transition-state theory on rev-vdW-DF2//r2SCAN+rVV10 gives the reaction O-Ta(NtBu)(NMe2)2* + NH3 → O-Ta(NtBu)(NH2)(NMe2)* + HNMe2 (co-reactant's ligand exchange; following O-H* + Ta(NtBu)(NMe2)3 → O-Ta(NtBu)(NMe2)2* + HNMe2; the grafted Ta is bonded to one O of the surface) on (101)-oriented alpha-cristobalite SiO2 with a silanol number of 4.9 OH/nm2 (all single silanols) (1.63 nm² cell) (remark: r2SCAN+rVV10 missed its lab check on barriers; a lower path may exist) a log10 of the rate constant of crossing the barrier in s⁻¹ (from the adsorbed state, 300 °C) of 6.3 and a log10 of the rate constant of crossing the barrier in s⁻¹ (from the adsorbed state, 400 °C) of 7.3.